| crystal | space group | method | calculated band gap [eV] |
|---|---|---|---|
| SrCuF4 | I4/mcm, #140 | r²SCAN | 2.5 |